Zr3Se4Te2 (space group C2/m), nanosheet, layer count 2 by HSE06+D3(BJ) → ionisation energy 5.36 eV
V5Al3 (space group I-4m2), (100) surface, 5.5 Å film by DFT (PBEsol) → surface energy per unit area 2.42 J m⁻²
SnSrRb2Te4 (space group I-42m) by TPSS → calculated min. direct gap 1.373 eV
Zr3Hf5N8 (space group P2/m), N-site C (site 1 of 4), C doping level: 6.25% by LAK → density of electronic states g(E) within roughly 0.4 eV on either side of the Fermi level 0.276 states/eV per atom
Zr2Ta3Si4 (space group P21/c), neutral Si vacancy (next to 1 Si, 5 Ta and 3 Zr), 36-atom cell, from the pure elements by hybrid DFT (HSE06) (remark: doubtful: it includes the strain energy of another functional's geometry) → defect formation enthalpy ΔHf 2.91 eV
Rb2O, (10-10) film, about 14 Å thick, with Na for the outermost Rb by DFT (PBEsol) → ⟨dNN⟩ 2.546 Å, geometric thickness (center to center of the outermost atoms) 12.21 Å, distance from a substituted site to the nearest host atom in the film 2.294 Å
Zr4AuAs (space group P4/mcc), Sc substituting for Zr, 1 in 16 by DFT (PBEsol) → ΔE_sub 0.06 eV
In2S (space group R-3m), neutral S vacancy defect, 24-atom supercell, In-rich conditions by PET-OMAD-S (machine-learned potential) → defect formation enthalpy ΔHf 0.54 eV
Ir3ZrMg2 (space group Cmmm) by optB88-vdW (remark: doubtful: it includes the strain energy of another functional's geometry) → formation enthalpy -0.58 eV atom⁻¹
NiCaSi2(11-20) surface (space group P63/mmc), 9.6 Å thin film by r²SCAN+rVV10 → surface energy per unit area 1.33 J m⁻²
NiCrP (space group P-62m), neutral Ni-on-Cr antisite, supercell of 27 atoms by mBEEF → density of electronic states g(E) within roughly 0.4 eV on either side of the Fermi level 0.493 states/eV per atom, spin polarization near EF 16.83 %, total spin magnetic moment of the cell 22.26 Bohr magnetons, largest local spin magnetic moment μ_spin 2.977 Bohr magnetons
BaSr, (10-10) film, about 11 Å thick by DFT (r2SCAN) → vacuum work function 2.45 eV
Na4In4As3P (space group P1) by hybrid DFT (HSE06) → calculated band-gap energy 0.77 eV
D022 Al3Ta, Ta-site Ni, 1 of 9 replaced by DFT (r2SCAN) → density of electronic states g(E) within roughly 0.4 eV on either side of the Fermi level 0.198 states/eV per atom
In5NP2As2 (space group Cm), (010) surface, 4.1 Å film by DFT (r2SCAN) → ⟨dNN⟩ 2.347 Å, geometric slab thickness excluding atomic radii 3.526 Å, closest atom–atom distance 2.063 Å
HfAgScS4 (space group Imma) by PET-OMat-S (machine-learned potential) → B0 70 GPa
BiCaO2I(100) surface (space group I4mm), 4.0 Å thin film by HISS+SOC (remark: doubtful: it includes the strain energy of another functional's geometry) → surface energy per unit area 0.44 J m⁻²
SnPbSTe(010) surface (space group Cm), 6.4 Å thin film by DFT-LDA → ionisation energy 4.78 eV
PdPtSi2 (space group Pmn21) by MACE-MPA-0 (machine-learned potential) → Hill-averaged shear modulus GH 64.80 GPa, Young's modulus (Voigt–Reuss–Hill average) 172.0 GPa, largest normal-mode wavenumber at the simulation cell's Brillouin-zone center 349.3 cm^-1, energy of mixing ΔE_mix (reference states: PtSi and PdSi, both in space group Pnma) -8.791 meV per atom, isotropic Poisson ratio (VRH) 0.327, longitudinal sound speed in the polycrystalline material 5.036 km s⁻¹
Pt3PdTe5Se3 (space group R3) by PBEsol+DMFT → maximum dynamically screened moment of a d shell in the paramagnetic state 0.037 Bohr magnetons, largest instantaneous d-electron local moment 0.804 Bohr magnetons, quasiparticle mass enhancement 1.006
SrSnS3 (space group R-3), (11-20) surface, 10.2 Å film by DFT (PBEsol) → ionisation energy 5.86 eV
In4AgRh5(101) surface (space group P4/mmm), 12.5 Å thin film by DFT (r2SCAN) → calculated band-gap energy 0.00 eV
LaCu4Sb3O4S2Se2 (space group I4mm) by DFT (r2SCAN) → formation enthalpy -1.11 eV atom⁻¹
In8Au(110) surface (space group I4/mmm), 13.9 Å thin film by DFT (r2SCAN) → surface energy per unit area 0.34 J m⁻²